Within r²SCAN, K2UO2Se2 (C2/m) is found to have a Bader partial charge averaged over K sites of 0.85 e, a Bader partial charge averaged over U sites of 2.57 e, a Bader partial charge averaged over O sites of -1.03 e and a Bader partial charge averaged over Se sites of -1.10 e.
CsTl2ZnF5 (I4/mcm) was studied in r²SCAN, where its Bader partial charge averaged over Cs sites equals 0.91 e, its Bader partial charge averaged over Tl sites equals 0.86 e, its Bader partial charge averaged over Zn sites equals 1.43 e and its Bader partial charge averaged over F sites equals -0.81 e.
CaLaSe2 (I4_1/amd, no. 141) was studied in r²SCAN+rVV10, where its Bader partial charge averaged over Ca sites equals 1.45 e, its Bader partial charge averaged over La sites equals 1.59 e and its Bader partial charge averaged over Se sites equals -1.52 e.
CuMg3S8Sn2 (Imm2, no. 44) was studied in r²SCAN, where its Bader partial charge averaged over Cu sites equals 0.71 e, its Bader partial charge averaged over Mg sites equals 1.69 e, its Bader partial charge averaged over Sn sites equals 1.70 e and its Bader partial charge averaged over S sites equals -1.15 e.
Ca2Zn3Al (Fmmm) was studied in r²SCAN, where its Bader partial charge averaged over Ca sites equals 1.36 e, its Bader partial charge averaged over Zn sites equals -0.85 e and its Bader partial charge averaged over Al sites equals -0.18 e.
Ba3LaO9Tc2 (P6_3/mmc, no. 194) was studied in r²SCAN, where its Bader partial charge averaged over Ba sites equals 1.60 e, its Bader partial charge averaged over La sites equals 2.09 e, its Bader partial charge averaged over Tc sites equals 2.13 e and its Bader partial charge averaged over O sites equals -1.24 e.
Within r²SCAN, La2RhGa7 (P-4m2) is found to have a Bader partial charge averaged over La sites of 1.47 e, a Bader partial charge averaged over Rh sites of -0.99 e and a Bader partial charge averaged over Ga sites of -0.28 e.
GeNaO4Tl (Pnma, no. 62) was studied in r²SCAN, where its Bader partial charge averaged over Na sites equals 0.88 e, its Bader partial charge averaged over Tl sites equals 1.70 e, its Bader partial charge averaged over Ge sites equals 2.40 e and its Bader partial charge averaged over O sites equals -1.24 e.